Simulation summary

Calculations on a (110)-oriented film of Ac (about 10 Å thick) with r²SCAN yield an average DOS within approximately ±0.2 eV of the Fermi level of 1.602 states/eV per atom.

In the lab, Fe0.5Ni0.5 (alloy, Fm-3m) shows an ordered moment of 2.6 μB (for Fe, neutron diffraction and magnetometry). With LDA, we obtain for L10 NiFe [P4/mmm] an average DOS within approximately ±0.2 eV of the Fermi level of 0.670 states/eV per atom, a mean Fermi velocity ⟨vF⟩ of 4.193 10⁵ m/s, a spin polarisation of the electronic states near the Fermi level of -12.71 % and a highest spin magnetic moment among all atomic sites of 2.338 μ_B.

With LDA, we obtain for a (110)-oriented film of Ra (about 11 Å thick) an average DOS within approximately ±0.2 eV of the Fermi level of 0.968 states/eV per atom.

Calculations on the (101) CuO surface [P42/mmc] (7.7 Å film) with PW91 yield an average DOS within approximately ±0.2 eV of the Fermi level of 0.695 states/eV per atom.

Calculations on the (100) MoGeSi surface [Pmn21] (3.4 Å film) with LDA yield an average DOS within approximately ±0.2 eV of the Fermi level of 0.585 states/eV per atom.

With optB88-vdW, we obtain for the (11-20) GeSi3C3Sn surface [P3m1] (8.4 Å film) an average DOS within approximately ±0.2 eV of the Fermi level of 0.225 states/eV per atom.

Calculations on PdZn [R-3m] with LDA yield an average DOS within approximately ±0.2 eV of the Fermi level of 0.372 states/eV per atom and a mean Fermi velocity ⟨vF⟩ of 8.037 10⁵ m/s.

Calculations on the (11-20) RuIr surface [R-3m] (8.1 Å film) with revPBE yield an average DOS within approximately ±0.2 eV of the Fermi level of 1.337 states/eV per atom.